Simulation summary

[HSE06 ΔSCF on r²SCAN+rVV10 geometries] clean MgO(100), surface Mg atom (bonded to 5 O, and to N of the adsorbate; 0.1 Å above the adsorbate-free surface's top heavy atom; one of 2 alike) beside intact adsorbed SiH2(NEt2)2, adsorbed at an areal density of 0.57/nm² (remark: its lab check passed, but had no case like this; its calibration, in a metal, may not carry over): core-level Mg 2p3/2 binding energy (from the vacuum level of the adsorbate-free surface, calibrated to one measured line) = 53.76 eV